First-principles data

Compound  Space group  Functional  Remark  Result
Cd2ZnS3  Imm2  DFT-HSE06  -  computed band gap 2.37 eV
PbMg(BO₃)₂  R3̄  DFT-r2SCAN  -  hole mass (in the ab plane) 2.5 m_e; hole mass (along c) 32 m_e
Ca₃Ni₃PdO₈  R3̄m  r2SCAN+U shifted to the HSE06 gap  -  refractive index at 589 nm (across c) 2.23; refractive index at 589 nm (along c) 2.13
Ag₂Sn₂Bi  P4/mbm  DFT-r2SCAN  metallic, and in good metals electrons carry most of the heat  bulk over shear modulus 12.2; longitudinal sound speed 2.76 km/s; transverse sound speed 0.75 km/s; mean sound speed 0.86 km/s; Debye temperature 88 K; minimum lattice thermal conductivity 0.28 W/(m K)
PbICl  Pnma  r2SCAN+rVV10 shifted to the HSE06 gap  -  refractive index at long wavelengths 2.55; electronic permittivity 6.49; refractive index at 589 nm 2.74; birefringence at long wavelengths 0.103; birefringence at 589 nm 0.125; Abbe number 11
Y₃Mg₃PdCuZn  P6̄  DFT-r2SCAN  -  width of hyperbolic range 0.00 eV; mean interband ε2 from 800 to 2500 nm 38
La₃Tl  Pm3̄m  DFT-r2SCAN  -  interband ε2 (0.5 eV) 62; interband ε2 (0.75 eV) 50; interband ε2 (1 eV) 44; interband ε2 (1.25 eV) 41; interband ε2 (1.5 eV) 34; interband ε2 (2 eV) 23
YMg₂Cu₃  P6₃/mmc  DFT-r2SCAN  -  permittivity at 633 nm (ε1) -13; permittivity at 633 nm (ε2) 10